Computed values

Sc2Sr3O6 in Cmcm, (100) facet
functional: r2SCAN
surface energy: 0.86 J/m2